DFT results

vanadium metal (V) (Im-3m), edge dislocation with b ∥ ⟨100⟩, slip vector ⟨100⟩ on (011), line sense along ⟨011⟩, dipole configuration with 19 Å between the two cores by DFT-PBEsol (remark: not checked against measurements) → core energy (core radius b) 0.405 eV/Å, line energy (core and elastic parts) 1.133 eV/Å, prelogarithmic elastic factor 0.265 eV/Å, excess volume per unit length 0.8 Å³/Å